Simulation summary

compound  case  method  remark  result
reaction RhCp(CO)2* + O* → Rh(cyclo[CCHCHCHCH])(CO)2* + OH* on Rh(211)  -  r2SCAN+rVV10//rev-vdW-DF2  this method puts whole depositions too far uphill; a bond is so stretched that an adsorbate may be little more than its pieces; the slab's lower magnetic state isn't used  energy of reaction with all species adsorbed separately -0.05 eV
dissociation of adsorbed SiCl2CH3 into adsorbed SiClCH3 and Cl on W(110)  -  r2SCAN+rVV10//rev-vdW-DF2  not checked against measurements  energy of reaction with all species adsorbed separately -0.59 eV
the reaction Al(CH3)2Cl* + ScBr3* → Al(CH3)2BrCl* + ScBr2* on Al/Sc-terminated Al3Sc(111)  -  optB88-vdW//rev-vdW-DF2  this method puts whole depositions too far uphill  energy of reaction with all species adsorbed separately 1.06 eV
CH2CO + O → CHCO + OH reaction with all species adsorbed on Ru(10-15)  -  optB88-vdW//rev-vdW-DF2  not checked against measurements  energy of reaction with all species adsorbed separately 0.09 eV
reaction Ti(N(CH3)2)2Cl2* → Ti(CH3NCH2)(N(CH3)2)Cl2* + H* on N/Ti-terminated TiN(100)  -  optB88-vdW//rev-vdW-DF2  this method puts whole depositions too far uphill  energy of reaction with all species adsorbed separately 1.06 eV
a-Si3N4 with an areal density of 4.3 per nm² for NH2 and 4.3 per nm² for NH  reaction PhCOOH → C7H5O2* + H* (by O-H scission, opening one of the surface's Si-N bonds; PhCOOH = benzoic acid), 1.16 nm² surface unit cell  HSE06-D3(BJ)//r2SCAN+rVV10  not checked against measurements; its edge-sharing tetrahedra may be unusually reactive; one patch of a glass that a learned potential made; the slab has a lower form  reaction energy with the products still adsorbed, referenced to the separated reactants -1.33 eV
amorphous SiO2 surface bearing 4.1 OH groups per nm²  reaction [C5H15N2Si]* + Ru(tmm)(CO)3 → [C5H15N2Si]Ru(tmm)(CO)2* + CO (Ru(tmm)(CO)3 = tricarbonyl(trimethylenemethane)ruthenium) at a full inhibitor layer of tris(dimethylamino)(methyl)silane (bound by SiMe(NMe2)3 + H* → SiC5H15N2* + C2H7N; 1.4 per nm²), 1.45 nm² surface unit cell  ωB97M-V//r2SCAN+rVV10  not checked against measurements; one patch of a glass that a learned potential made; the slab has a lower form  reaction energy with the products still adsorbed, referenced to the separated reactants 0.25 eV; reaction energy including product desorption, relative to the separated reactants 0.48 eV
amorphous Ta2O5 surface bearing 4.7 OH groups per nm²  reaction O-[C3H9Si]* + Ru(EtCp)2 → O-Ru(EtCp)* + [C3H9Si]EtCp (Ru(EtCp)2 = bis(ethylcyclopentadienyl)ruthenium) at a full inhibitor layer of (dimethylamino)trimethylsilane (bound by SiMe3(NMe2) + H* → SiC3H9* + C2H7N; 3.9 per nm²), less one molecule per cell,, 1.27 nm² surface unit cell  ωB97M-V//r2SCAN+rVV10  not checked against measurements; one patch of a glass that a learned potential made; the slab has a lower form  reaction energy with the products still adsorbed, referenced to the separated reactants 2.22 eV; reaction energy including product desorption, relative to the separated reactants 3.11 eV
AlH* → Al* + H* step on the (110) surface of NiAl with mixed Al/Ni termination  -  optB88-vdW//rev-vdW-DF2  this method puts whole depositions too far uphill  energy of reaction with all species adsorbed separately 0.37 eV
loss of a C atom from CNH2* to the Ni/Si-terminated NiSi(111) surface, leaving NH2* + C*  -  optB88-vdW//rev-vdW-DF2  not checked against measurements; the surface itself rearranges  energy of reaction with all species adsorbed separately -0.50 eV
dissociation of adsorbed CH3CH(CH3)OH into adsorbed CH3CH(CH3)O and H on Ni(111)  -  rev-vdW-DF2  not checked against measurements  energy of reaction with all species adsorbed separately -0.68 eV
the reaction cyclo[CH(O)CH2CH2CHCHCH2CH2CH]* → cyclo[CCH(O)CH2CH2CHCHCH2CH2]* + H* on Ir(111)  -  rev-vdW-DF2  not checked against measurements  energy of reaction with all species adsorbed separately -0.53 eV
elementary step IrI2* → IrI* + I* at the Al/Ir-terminated (110) surface of IrAl  -  r2SCAN+rVV10//rev-vdW-DF2  this method puts whole depositions too far uphill  energy of reaction with all species adsorbed separately 0.54 eV
amorphous HfO2 with 6.7 OH per nm²  reaction [C4H9S]* + Ru(EtCp)2 → EtCp* + [C4H9S]Ru(EtCp) (Ru(EtCp)2 = bis(ethylcyclopentadienyl)ruthenium) at a full inhibitor layer of butanethiol (bound by BuSH + OH* → C4H9S* + H2O; 3.3 per nm²), less one molecule per cell,, 1.19 nm² cell  rev-vdW-DF2//r2SCAN+rVV10  not checked against measurements; one patch of a glass that a learned potential made; the separated products may be too high  reaction energy including product desorption, relative to the separated reactants 2.75 eV
H-covered Si(001)-2×1  reaction BH3(g) + H* → BH2* + H2(g) (exchange with a surface group; the two bonds swap partners) at a surface Si atom, 2.36 nm² cell  RPBE//r2SCAN+rVV10  not checked against measurements; other bonds change too  E_rxn (separated products vs. separated reactants) 0.03 eV
CH3NH2_ad → CH2NH2_ad + H_ad on TiSi2(021) (C49 phase, Si termination, axes b > c > a)  -  r2SCAN+rVV10//rev-vdW-DF2  not checked against measurements  energy of reaction with all species adsorbed separately -0.54 eV
reaction AlH(acac)* → Al(acac)* + H* on Cu(111)  acac: acetylacetonate  RPBE//rev-vdW-DF2  this method puts whole depositions too far uphill  energy of reaction with all species adsorbed separately -0.12 eV
elementary step Mo(NH2)(OH)* → Mo(H2O)(NH)* on β-Mo2N(001) with Mo/N termination  -  RPBE//rev-vdW-DF2  this method puts whole depositions too far uphill; the program warned about an electronic state  energy of reaction with all species adsorbed separately 1.50 eV
AlN(0001) with 75% of the surface Al atoms bearing NH2 and 25% bearing NH3  reaction Ru(chd)(CO)3 → Ru(chd)(CO)2* + CO (Ru(chd)(CO)3 = tricarbonyl(1,3-cyclohexadiene)ruthenium), 1.00 nm² surface unit cell  ωB97M-V//r2SCAN+rVV10  not checked against measurements; the polar slab has an unscreened field  reaction energy with the products still adsorbed, referenced to the separated reactants 1.32 eV; reaction energy including product desorption, relative to the separated reactants 1.53 eV; gaseous product desorption energy 0.21 eV
the reaction RuHCl(CO)3* → RuCl(CO)3* + H* on Al-terminated RuAl(100)  -  RPBE//rev-vdW-DF2  this method puts whole depositions too far uphill  energy of reaction with all species adsorbed separately 0.15 eV
elementary step SiBr2Cl* → SiBrCl* + Br* on Si-terminated MoSi2(10-11) (hexagonal phase)  -  rev-vdW-DF2  not checked against measurements; the surface itself rearranges  energy of reaction with all species adsorbed separately -0.94 eV
clean platinum (111) surface  reaction MoCp2H2 → C10H11Mo* + H* (by C-H scission; MoCp2H2 = bis(cyclopentadienyl)dihydridomolybdenum), 1.07 nm² surface unit cell  optB88-vdW//r2SCAN+rVV10  not checked against measurements; its electronic state is in doubt  reaction energy with the products still adsorbed, referenced to the separated reactants -3.04 eV
surface reaction Al(CH3CH(CH2)CH3)2Cl(ads) → Al(CH3CH(CH2)CH3)2(ads) + Cl(ads) on RhAl(110) with mixed Al/Rh termination  -  RPBE//rev-vdW-DF2  this method puts whole depositions too far uphill; an adsorbate has partly split  energy of reaction with all species adsorbed separately -0.08 eV
amorphous Al2O3 surface bearing 7.2 OH groups per nm²  reaction [C5H7O2]* + Ru(tmm)(CO)3 → [C5H7O2]Ru(tmm)(CO)2* + CO (Ru(tmm)(CO)3 = tricarbonyl(trimethylenemethane)ruthenium) at a full inhibitor layer of acetylacetone (enol) (bound by Hacac + OH* → C5H7O2* + H2O; 3.6 per nm²), less one molecule per cell,, 1.11 nm² surface unit cell  r2SCAN+rVV10  not checked against measurements; one patch of a glass that a learned potential made; the slab has a lower form  reaction energy with the products still adsorbed, referenced to the separated reactants 0.86 eV; reaction energy including product desorption, relative to the separated reactants 0.99 eV
clean molybdenum (110) surface  reaction CF3C2H4SH → C3H4F3S* + H* (by S-H scission), 1.12 nm² surface unit cell  optB88-vdW//r2SCAN+rVV10  not checked against measurements  reaction energy with the products still adsorbed, referenced to the separated reactants -3.21 eV
low-k organosilicate glass (SiCOH) with a 2:3 CH3:Si ratio (Si27C18O45H54 supercell)  reaction Si-CH3 + HBr → Si-Br + CH4 of one molecule with one Si-CH3 bond, one representative site, d(Si–C) = 1.83 Å, attacked Si bound to 3 O + 1 C, leaving C to 3 H + 1 Si, ∠Si–C–X = 109°, 110°, 113°  r2SCAN+rVV10  this method missed its lab check on reaction energies; the glass is a bond-switching model  reaction energy (relative to the gas-phase molecule and pristine glass, by-product in the gas phase, negative if exothermic) -0.93 eV
amorphous SiO2 with one OH group to six Si (modelled as Si36O75H6)  reaction Si-O + HCl → Si-Cl + H-O of one molecule with one Si-O bond, mean over 3 typical bonds  rev-vdW-DF2 on r2SCAN+rVV10 geometries  the same calculation in r2SCAN+rVV10 missed its lab check on reaction energies; the glass is a bond-switching model; at some sites the attacked bond doesn't fully break; at some sites it includes a lasting rearrangement of the glass  ΔEr with respect to the isolated gas molecule and the empty glass host (exothermic if < 0) 0.66 eV
reaction Ti(N(CH3)2)2* + H* → Ti(N(CH3)2)* + HN(CH3)2* on Al-terminated γ-TiAl(110)  -  RPBE//rev-vdW-DF2  this method puts whole depositions too far uphill; may include the slab's own magnetism  energy of reaction with all species adsorbed separately 0.79 eV
clean Si(001)-(2×1) surface, εxx = εyy = −3.0%  reaction Ge (adatom) + Si (top layer) → Ge (top layer) + Si (adatom) (an adatom's exchange into the top layer), surface cell area 2.22 nm²  r2SCAN+rVV10  not checked against measurements  reaction energy, E(products) − E(reactants) 0.30 eV; ΔEr to the product at the lowest-energy site found 0.06 eV
the reaction CH3C(CH3)OH* → CH3C(CH3)O* + H* on Co(0001)  -  r2SCAN+rVV10//rev-vdW-DF2  not checked against measurements  energy of reaction with all species adsorbed separately -1.10 eV
bilayer-stepped 4H-SiC(000-1), otherwise H-saturated  reaction H(g) + F* → HF(g) (abstraction by a radical) at a surface Si atom at a step's edge, H on an adjacent Si, 2.62 nm² surface cell  ωB97M-V//r2SCAN+rVV10  not checked against measurements  E_rxn (separated products vs. separated reactants) 0.89 eV
amorphous TiO2 with 4.1 OH per nm²  reaction [C4H9S]* + MoCl5 → Cl* + [C4H9S]MoCl4 at a full inhibitor layer of butanethiol (bound by BuSH + OH* → C4H9S* + H2O; 2.7 per nm²), less one molecule per cell,, 1.46 nm² cell  HSE06-D3(BJ)//r2SCAN+rVV10  not checked against measurements; in the adsorbed product the ligand only bridges to the surface; one patch of a glass that a learned potential made  reaction energy with the products still adsorbed, referenced to the separated reactants -1.58 eV